Simulation summary

Calculations on Ba2PdCuAl6 [R-3m] with r²SCAN yield a density of electronic states g(E) within roughly 0.4 eV on either side of the Fermi level of 0.273 states/eV per atom.

Calculations on neutral As_Bi in trigonal Ti6Bi2As [P31m] (27-atom cell) with GGA-PBEsol yield a density of electronic states g(E) within roughly 0.4 eV on either side of the Fermi level of 0.954 states/eV per atom.